* AlB2-type molybdenum diboride: TPSS DOS near E_F (about ±0.4 eV) 0.493 states/eV per atom
* bcc titanium: r2SCAN DOS near E_F (about ±0.4 eV) 2.179 states/eV per atom
* PtIrNb2Si2 (space group #14), 2 + 2 superlattice: HSE12 DOS near E_F (about ±0.4 eV) 0.275 states/eV per atom
* Ti2Si (space group #129): HSE06 DOS near E_F (about ±0.4 eV) 0.669 states/eV per atom, polycrystalline shear modulus in the Voigt-Reuss-Hill approximation 39.64 GPa, E_VRH 108.8 GPa, elastic stiffness coefficient c11 152.7 GPa, elastic stiffness coefficient c12 143.8 GPa, elastic stiffness coefficient c13 100.9 GPa
* rock-salt mercuric selenide (space group #225): PBEsol DOS near E_F (about ±0.4 eV) 0.456 states/eV per atom
* MnCo3Ga2 (space group Cmmm): r2SCAN DOS near E_F (about ±0.4 eV) 0.640 states/eV per atom, spin polarization near E_F 4.56 %, largest local magnetic moment (spin contribution) 3.265 μ_B
* HgHf2N (space group #194): LDA+SOC DOS near E_F (about ±0.4 eV) 0.378 states/eV per atom
* NbTi (space group #187), 1 + 1 superlattice: LDA DOS near E_F (about ±0.4 eV) 1.340 states/eV per atom
* Sn8AuCuNi2 (space group #123), 1 + 1 superlattice: r2SCAN DOS near E_F (about ±0.4 eV) 0.394 states/eV per atom
* InNi2Cu2Sb (space group #44), 1 + 1 superlattice: PBEsol DOS near E_F (about ±0.4 eV) 0.644 states/eV per atom
* ZrSc2O (space group #194): HSE06 DOS near E_F (about ±0.4 eV) 0.658 states/eV per atom
* indium monobismuthide (space group #129): PBEsol DOS near E_F (about ±0.4 eV) 0.353 states/eV per atom
* Co2Pt4WMo (space group #12), 2 + 2 superlattice: SOGGA11 DOS near E_F (about ±0.4 eV) 0.988 states/eV per atom, spin polarization near E_F -13.00 %, largest local magnetic moment (spin contribution) 0.661 μ_B
* TiHfI5Br (space group #8), 1 + 1 superlattice: rev-vdW-DF2 DOS near E_F (about ±0.4 eV) 0.498 states/eV per atom
* LaPdGe2 (space group Cmcm): AM05 DOS near E_F (about ±0.4 eV) 0.423 states/eV per atom
* GaAlTa6 (space group #12), 2 + 2 superlattice: PBEsol DOS near E_F (about ±0.4 eV) 0.589 states/eV per atom
* merenskyite (palladium ditelluride): r2SCAN+D3(BJ) DOS near E_F (about ±0.4 eV) 0.470 states/eV per atom, polycrystalline shear modulus in the Voigt-Reuss-Hill approximation 28.55 GPa, E_VRH 74.43 GPa, elastic stiffness coefficient c11 127.7 GPa, elastic stiffness coefficient c12 49.86 GPa, elastic stiffness coefficient c13 41.15 GPa
* Pt2Co2Ru2NbTa (space group #47), 2 + 2 superlattice: PBEsol DOS near E_F (about ±0.4 eV) 0.802 states/eV per atom
* Ti3Sb (space group Cmcm): OFR2 DOS near E_F (about ±0.4 eV) 1.104 states/eV per atom
* AuAg (space group #51), 1 + 1 superlattice: LDA DOS near E_F (about ±0.4 eV) 0.291 states/eV per atom, polycrystalline shear modulus in the Voigt-Reuss-Hill approximation 37.98 GPa, E_VRH 105.3 GPa, ν_H 0.386, aggregate compressional wave velocity V_P 3.652 km/s, shear sound speed (polycrystalline) 1.574 km/s
* NbMoCN (space group P-3m1), 2 + 2 superlattice: HSE06 DOS near E_F (about ±0.4 eV) 0.354 states/eV per atom
* LiCu3 (space group I4/mmm): optB88-vdW DOS near E_F (about ±0.4 eV) 0.282 states/eV per atom
* NbSeS (space group P-3m1), 4 + 4 superlattice: GFN1-xTB (tight binding) (remark: doubtful: it relaxed to a cell whose proportions differ from the given one's by over 8%) DOS near E_F (about ±0.4 eV) 0.997 states/eV per atom
* Cu2SnIn (space group #164), 2 + 2 superlattice: optPBE-vdW DOS near E_F (about ±0.4 eV) 0.353 states/eV per atom
* Ag5Sn (space group Cmmm): rMS-RPBEl DOS near E_F (about ±0.4 eV) 0.294 states/eV per atom
* YCaSeS (space group #99), 4 + 4 superlattice: r2SCAN+SOC DOS near E_F (about ±0.4 eV) 0.295 states/eV per atom
* Zr2SiGe (space group #26), 1 + 1 superlattice: MS-PBEl DOS near E_F (about ±0.4 eV) 0.297 states/eV per atom
* SbRh3 (space group #221): HISS DOS near E_F (about ±0.4 eV) 0.243 states/eV per atom
* NbHfMgC (space group #10), 1 + 1 superlattice: optB86b-vdW DOS near E_F (about ±0.4 eV) 0.585 states/eV per atom
* CaCuAuSn2 (space group P2/c), 2 + 2 superlattice: PBEsol DOS near E_F (about ±0.4 eV) 0.383 states/eV per atom
* Cr2V2NbTa (space group #44), 1 + 1 superlattice: PBEsol DOS near E_F (about ±0.4 eV) 0.617 states/eV per atom
* MoCoTa (space group #74), 1 + 1 superlattice: MS-B86bl DOS near E_F (about ±0.4 eV) 1.091 states/eV per atom